Calculated properties

GGA-PBEsol run on MnFe2Pd3Ni6 intermetallic in Pm, +1.5% [001] uniaxial strain finished: density of states within about 0.4 eV of the Fermi level = 0.783 states/eV per atom, spin polarisation near the Fermi level = -41.20 %, largest spin moment on one atom = 3.448 μB, energy relative to the unstrained cell = 1.692 meV/atom, uniaxial stress, positive in tension = 3.024 GPa
DFT-LDA run on Ta3WSi8 (tantalum tungsten silicide) in Immm finished: density of states within about 0.4 eV of the Fermi level = 0.256 states/eV per atom
GGA-PBE run on NbZr3O8 (niobium zirconium oxide) in P-4m2 (remark: doubtful) finished: density of states within about 0.4 eV of the Fermi level = 0.255 states/eV per atom
MS2 run on NbWTa2Ge8 (niobium tungsten tantalum germanide) in Pmmm finished: density of states within about 0.4 eV of the Fermi level = 0.278 states/eV per atom